DFT results

compound	symmetry	system	method	result
BiMg2O2(PO4)	Pnma	-	r²SCAN	vibrational contribution to the free energy at 50 K 80 meV atom⁻¹; vibrational contribution to the free energy at 100 K 78 meV atom⁻¹; vibrational contribution to the free energy at 200 K 70 meV atom⁻¹; vibrational contribution to the free energy at 298 K 54 meV atom⁻¹; vibrational contribution to the free energy at 600 K -26 meV atom⁻¹; vibrational contribution to the free energy at 1000 K -185 meV atom⁻¹
BeCdSn2P4	I-4	-	r²SCAN + SOC	Seebeck coefficient S_a of the undoped material at 600 K -296 μV K⁻¹; Seebeck coefficient S_a of the undoped material at 900 K -177 μV K⁻¹; undoped thermopower at 600 K with ∇T along c 78 μV K⁻¹; undoped thermopower at 900 K with ∇T along c 215 μV K⁻¹
Ba2Gd(BO3)2Cl	P21/m	-	r²SCAN and HSE06	highest infrared-active longitudinal optical mode frequency 1402 cm⁻¹
Ba2SrSc2O6	I4/mmm	electrons as charge carriers	r²SCAN + SOC	maximum power factor per unit relaxation time (PF/τ) at 300 K 5.8 ×10¹⁰ W/(m K² s); maximum power factor per unit relaxation time (PF/τ) at 600 K 11 ×10¹⁰ W/(m K² s); maximum power factor per unit relaxation time (PF/τ) at 900 K 17 ×10¹⁰ W/(m K² s)
WO(P2O7)	C2/m	-	r²SCAN+rVV10	average vibrational frequency of the tungsten atoms 201 cm⁻¹; average vibrational frequency of the phosphorus atoms 644 cm⁻¹; average vibrational frequency of the oxygen atoms 526 cm⁻¹
SrCa4Te5	I4/mmm	-	HSE06 + SOC	intrinsic electron or hole concentration at 900 K 2.3e+14 cm^-3
HoIrSi3	I4mm	holes	HSE	maximum power factor per unit relaxation time (PF/τ) at 300 K 0.097 ×10¹⁰ W/(m K² s); maximum power factor per unit relaxation time (PF/τ) at 600 K 0.36 ×10¹⁰ W/(m K² s); maximum power factor per unit relaxation time (PF/τ) at 900 K 0.52 ×10¹⁰ W/(m K² s)
BaCaMgP2	Cmc21	-	r²SCAN+rVV10	P_sp 18.8 μC/cm²; upper bound on the polarization switching barrier 51.6 meV atom⁻¹; upper bound on the polar well depth 51.6 meV atom⁻¹; upper bound on the ideal switching field 27.2 MV/cm; total-energy difference E(nonpolar reference) − E(polar) 51.6 meV atom⁻¹
CsBeCl3	C2/m	-	r²SCAN+rVV10	mean on-site force constant Φ_ii of Cs 29 N/m; mean on-site force constant Φ_ii of Be 146 N/m; mean on-site force constant Φ_ii of Cl 82 N/m
As2SeS2	P21/c	electrons as charge carriers	r²SCAN + SOC	thermopower S with 1e+18 carriers/cm³ at 900 K -590 μV K⁻¹; thermopower S with 1e+19 carriers/cm³ at 900 K -395 μV K⁻¹; thermopower S with 1e+20 carriers/cm³ at 900 K -204 μV K⁻¹; thermopower S with 1e+21 carriers/cm³ at 900 K -65 μV K⁻¹
NaCl-type LuBi	-	-	r²SCAN+rVV10	rms atomic displacement of lutetium per Cartesian direction at 0 K 0.036 angstrom; rms atomic displacement of bismuth per Cartesian direction at 0 K 0.032 angstrom
RbAuO2	Cmcm	600 K	r²SCAN	phonon frequency below which 50% of the heat is carried 127 cm⁻¹; phonon frequency below which 90% of the heat is carried 249 cm⁻¹